Calculated properties

Formula & Functional & Valence offset (film less substrate) [eV] & Conduction offset (film less substrate) [eV] \\
\hline
AlAs (110) deposited on Sr₃GeO (100) & r2SCAN+rVV10 with HSE06 band edges & -1.56 & -0.237 \\